Calculated properties

Q: What does PBEsol give for Cd<sub>3</sub>Pd<sub>4</sub> (space group R-3, rhombohedral)?
A: The density of states within about 0.4 eV of the Fermi level is 0.368 states/eV per atom.